Calculated properties

CoSb2O3Br2, Pb substituting for Sb in a sheet, 25% Pb; HSE (remark: not the ground state; doubtful); computed max. energy gap near EF 1.858 eV
Ta5Ru6Ni(001) surface (Immm), film thickness 12.8 Å; GGA-PBEsol; work function φ 4.79 eV
TiCo4Cu (F-43m), Ti_Cu[0], calculated in a cell of 24 atoms; GGA-PBEsol; DOS within ~0.4 eV of EF 1.251 states/eV per atom; spin polarization near the Fermi level -41.40 %; net μ_spin per cell 12.48 μ_B; largest on-site spin moment 0.951 μ_B
HfGe4SiN8 (R3m), P_N (next to 1 Si), on 1 of 32 sublattice sites; vdW-DF2 (remark: doubtful: it includes the strain energy of another functional's geometry); substitution energy 2.74 eV